Simulation summary

Ti [P6_3/mmc], isolated 1.86 nm thick (0001) slab, 8 atomic layers, 300 K, current along [11-20]; r2SCAN meta-GGA (remark: not checked against measurements; magnetic here, unlike the bulk, perhaps spuriously; functionals differ widely on its moments); G_ball/W: 13.2 G₀/nm; Sharvin conductance per unit area: 0.550 ×10¹⁵ S/m²; per-area ballistic conductance ratio (G/A)/(G/A)_bulk: 0.899; conductivity ratio σ/σ_bulk assuming equal, constant relaxation times: 0.815; relative contribution of the majority spin channel to the total ballistic conductance: 58 %